DFT results

r2SCAN run on TiV2MoZn2C2 in P3m1 finished: E_form = -0.39 eV atom⁻¹
r2SCAN run on FeCo3Al2 intermetallic in P4/mmm, (001) facet finished: specific surface energy = 2.65 J m-2
DD-r2SCANH with spin-orbit coupling run on Rb2Sb4S7 in P21/c finished: minimum direct energy gap less the fundamental gap with the dielectric-dependent hybrid DD-r²SCANH = 0.07 eV
r2SCAN run on VW2Mo2 intermetallic in C2/m, (40-1) facet finished: work function φ = 4.68 eV
r2SCAN run on ZnMnSi2O6 in C2/c finished: elastic shear modulus = 47 GPa, E = 120 GPa
phonons alone in r2SCAN, at 300 K run on Ti2InN (titanium indium nitride) in P63/mmc finished: electronic mean free path ℓ at T = 300 K from r²SCAN, with any spin–orbit coupling correction included = 6.7 nm, ρ_ph(300 K) from r2SCAN with any SOC correction = 33.65 micro-ohm cm
r2SCAN, of the electrons alone, at long wavelengths run on zircon-type lutetium arsenate finished: birefringence δ = 0.120, refractive index = 1.850
r2SCAN, from the elastic constants run on Ag2BeSiS4 in I-4 finished: polycrystalline longitudinal sound velocity = 5.05 km s⁻¹, S-wave velocity V_S of the polycrystalline aggregate = 2.38 km s⁻¹, Θ_D (elastic) = 296 K
Eliashberg theory (on r2SCAN's linear response, with PBEsol's spin-orbit correction) run on Ti2CSb in P63/mmc, spin-orbit: if heavy finished: superconducting transition temperature from isotropic Eliashberg theory = 2.4 K, T_c (anisotropic Eliashberg, r2SCAN, any SOC correction included) = 2.8 K, λ_e-ph = 0.56, logarithmic average phonon frequency ω_log in r2SCAN, including any spin-orbit correction = 20.2 meV, linear specific heat coefficient γ_el (r2SCAN, incl. any SOC correction) = 9.59 mJ/(mol K²), clean-limit London penetration depth (r2SCAN, with any spin-orbit correction) = 51 nm
r2SCAN+U run on triclinic nickel metavanadate, (110) facet finished: specific surface energy = 0.56 J m-2
r2SCAN run on MnRuAs (manganese ruthenium arsenide) in P-62m finished: site magnetic moment (max.) = 3.90 μB, magnitude of the spin polarisation P at the Fermi energy = 50 %, magnetic energy difference ΔE = E_other − E_FM (lowest-energy other order) = 37 meV per magnetic atom
r2SCAN run on Er3RuC4 (erbium ruthenium carbide) in Immm, (112) facet finished: specific surface energy = 1.39 J m-2